r2SCAN predicts that Ba2AgInO4 (P4/mmm) has an electron DOS effective mass of 0.34 m_0, a CB effective density of states at room temperature of 5e+18 per cm³, an energy separation to the next conduction band of 2.34 eV, an effective mass of a hole (m*_h) of 0.71 m_0, a density of states effective mass of holes of 1.7 m_0 and a VB effective density of states at room temperature of 5.8e+19 per cm³.
r2SCAN+U gives Cu2FeF6 (P2_1/c) an electron DOS effective mass of 14 m_0, a CB effective density of states at room temperature of 1.4e+21 per cm³, an energy separation to the next conduction band of the same spin of 0.00 eV, an effective mass of a hole (m*_h) of 11 m_0, a density of states effective mass of holes of 9.4 m_0 and a VB effective density of states at room temperature of 7.3e+20 per cm³.
r2SCAN gives TlBe2F5 (C2/c) an electron DOS effective mass of 0.75 m_0, a CB effective density of states at room temperature of 1.6e+19 per cm³, an energy separation to the next conduction band of 0.71 eV, an effective mass of a hole (m*_h) of 4.1 m_0, a density of states effective mass of holes of 11 m_0 and a VB effective density of states at room temperature of 9.6e+20 per cm³.
r2SCAN predicts that Sr2TbCu2GaO7 (Ima2) has an electron DOS effective mass of 2.1 m_0, a CB effective density of states at room temperature of 7.6e+19 per cm³, an energy separation to the next conduction band of the same spin of 0.01 eV, an effective mass of a hole (m*_h) of 0.58 m_0, a density of states effective mass of holes of 2.3 m_0 and a VB effective density of states at room temperature of 8.6e+19 per cm³.
r2SCAN+rVV10 gives C8H10N4O4 (P-1) an electron DOS effective mass of 7.1 m_0, a CB effective density of states at room temperature of 4.7e+20 per cm³, an energy separation to the next conduction band of 0.14 eV, an effective mass of a hole (m*_h) of 12 m_0, a density of states effective mass of holes of 16 m_0 and a VB effective density of states at room temperature of 1.5e+21 per cm³.
r2SCAN+U gives CsW(PO4)2 (C2/m) an electron DOS effective mass of 6.1 m_0, a CB effective density of states at room temperature of 3.8e+20 per cm³, an energy separation to the next conduction band of the same spin of 0.08 eV, an effective mass of a hole (m*_h) of 21 m_0, a density of states effective mass of holes of 16 m_0 and a VB effective density of states at room temperature of 1.7e+21 per cm³.
r2SCAN gives La2(SO4)3 (R-3c) an electron DOS effective mass of 45 m_0, a CB effective density of states at room temperature of 7.5e+21 per cm³, an energy separation to the next conduction band of 0.00 eV, an effective mass of a hole (m*_h) of 9.4 m_0, a density of states effective mass of holes of 15 m_0 and a VB effective density of states at room temperature of 1.5e+21 per cm³.
r2SCAN predicts that K4TeO5 (I4) has an electron DOS effective mass of 0.61 m_0, a CB effective density of states at room temperature of 1.2e+19 per cm³, an energy separation to the next conduction band of 3.46 eV, a density of states effective mass of holes of 29 m_0, a VB effective density of states at room temperature of 3.9e+21 per cm³ and an energy offset between the first and second valence bands of 0.66 eV.
r2SCAN predicts that TiGe2O6 (C2/c) has an electron DOS effective mass of 4.0 m_0, a CB effective density of states at room temperature of 2e+20 per cm³, an energy separation to the next conduction band of 0.03 eV, an effective mass of a hole (m*_h) of 3.2 m_0, a density of states effective mass of holes of 4.3 m_0 and a VB effective density of states at room temperature of 2.3e+20 per cm³.
r2SCAN+U gives beta-VO(SO4) (Pnma) an electron DOS effective mass of 2.5 m_0, a CB effective density of states at room temperature of 1e+20 per cm³, an energy separation to the next conduction band of the same spin of 0.09 eV, an effective mass of a hole (m*_h) of 12 m_0, a density of states effective mass of holes of 11 m_0 and a VB effective density of states at room temperature of 9.5e+20 per cm³.
r2SCAN+rVV10 gives C38H30Cl2O2P2Ru (P-1) an electron DOS effective mass of 9.0 m_0, a CB effective density of states at room temperature of 6.8e+20 per cm³, an energy separation to the next conduction band of 0.00 eV, an effective mass of a hole (m*_h) of 46 m_0, a density of states effective mass of holes of 14 m_0 and a VB effective density of states at room temperature of 1.3e+21 per cm³.
r2SCAN predicts that VRuAs (F-43m) has an electron DOS effective mass of 1.1 m_0, a CB effective density of states at room temperature of 2.8e+19 per cm³, an energy separation to the next conduction band of 1.01 eV, an effective mass of a hole (m*_h) of 0.78 m_0, a density of states effective mass of holes of 3.1 m_0 and a VB effective density of states at room temperature of 1.4e+20 per cm³.
r2SCAN+U+rVV10 predicts that VI2·2H2O (P-1) has an electron DOS effective mass of 5.6 m_0, a CB effective density of states at room temperature of 3.4e+20 per cm³, an energy separation to the next conduction band of the same spin of 0.64 eV, an effective mass of a hole (m*_h) of 6.2 m_0, a density of states effective mass of holes of 5.5 m_0 and a VB effective density of states at room temperature of 3.2e+20 per cm³.
r2SCAN+rVV10 gives Tl2YScS4 (P2/m) an electron DOS effective mass of 0.78 m_0, a CB effective density of states at room temperature of 1.7e+19 per cm³, an energy separation to the next conduction band of 0.13 eV, an effective mass of a hole (m*_h) of 0.36 m_0, a density of states effective mass of holes of 0.42 m_0 and a VB effective density of states at room temperature of 6.9e+18 per cm³.
r2SCAN+U+rVV10 predicts that CsCuFe2Br8 (C2/m) has an electron DOS effective mass of 6.1 m_0, a CB effective density of states at room temperature of 3.8e+20 per cm³, an energy separation to the next conduction band of the same spin of 0.03 eV, an effective mass of a hole (m*_h) of 15 m_0, a density of states effective mass of holes of 9.9 m_0 and a VB effective density of states at room temperature of 7.8e+20 per cm³.
r2SCAN predicts that Sr2Ag(BO3)2 (C2/m) has an electron DOS effective mass of 8.0 m_0, a CB effective density of states at room temperature of 5.7e+20 per cm³, an energy separation to the next conduction band of the same spin of 3.62 eV, an effective mass of a hole (m*_h) of 1.0 m_0, a density of states effective mass of holes of 6.4 m_0 and a VB effective density of states at room temperature of 4.1e+20 per cm³.
r2SCAN+rVV10 predicts that Cd2TeSe (R3m) has an electron DOS effective mass of 0.093 m_0, a CB effective density of states at room temperature of 7.1e+17 per cm³, an energy separation to the next conduction band of 1.85 eV, an effective mass of a hole (m*_h) of 0.56 m_0, a density of states effective mass of holes of 1.3 m_0 and a VB effective density of states at room temperature of 3.7e+19 per cm³.
r2SCAN gives Lu2Ge2O7 (P-1) an electron DOS effective mass of 0.39 m_0, a CB effective density of states at room temperature of 6.2e+18 per cm³, an energy separation to the next conduction band of 1.18 eV, an effective mass of a hole (m*_h) of 15 m_0, a density of states effective mass of holes of 14 m_0 and a VB effective density of states at room temperature of 1.4e+21 per cm³.
r2SCAN+rVV10 gives Rb3SeF (Pm-3m) an electron DOS effective mass of 0.29 m_0, a CB effective density of states at room temperature of 3.9e+18 per cm³, an energy separation to the next conduction band of 1.01 eV, an effective mass of a hole (m*_h) of 1.7 m_0, a density of states effective mass of holes of 3.3 m_0 and a VB effective density of states at room temperature of 1.5e+20 per cm³.
r2SCAN predicts that Ag4BeF6 (Cc) has an electron DOS effective mass of 0.64 m_0, a CB effective density of states at room temperature of 1.3e+19 per cm³, an energy separation to the next conduction band of 1.34 eV, an effective mass of a hole (m*_h) of 7.0 m_0, a density of states effective mass of holes of 11 m_0 and a VB effective density of states at room temperature of 9.2e+20 per cm³.
r2SCAN+rVV10 gives Cs2Ca2BiSb (P4mm) an electron DOS effective mass of 0.22 m_0, a CB effective density of states at room temperature of 2.7e+18 per cm³, an energy separation to the next conduction band of 0.08 eV, an effective mass of a hole (m*_h) of 3.7 m_0, a density of states effective mass of holes of 9.2 m_0 and a VB effective density of states at room temperature of 7e+20 per cm³.
r2SCAN predicts that Tl2FePuO8 (P-1) has an electron DOS effective mass of 0.39 m_0, a CB effective density of states at room temperature of 6e+18 per cm³, an energy separation to the next conduction band of the same spin of 0.80 eV, an energy separation to the opposite-spin conduction band minimum of 0.54 eV, an effective mass of a hole (m*_h) of 4.4 m_0 and a density of states effective mass of holes of 4.8 m_0.
r2SCAN+U+rVV10 predicts that K3InV2Cl9 (P-3m1) has an electron DOS effective mass of 6.7 m_0, a CB effective density of states at room temperature of 4.3e+20 per cm³, an energy separation to the next conduction band of the same spin of 1.86 eV, an effective mass of a hole (m*_h) of 4.8 m_0, a density of states effective mass of holes of 8.1 m_0 and a VB effective density of states at room temperature of 5.8e+20 per cm³.
r2SCAN+rVV10 predicts that C10H8CaO11Zn (P2/c) has an electron DOS effective mass of 3.6 m_0, a CB effective density of states at room temperature of 1.7e+20 per cm³, an energy separation to the next conduction band of 0.12 eV, an effective mass of a hole (m*_h) of 7.9 m_0, a density of states effective mass of holes of 6.1 m_0 and a VB effective density of states at room temperature of 3.7e+20 per cm³.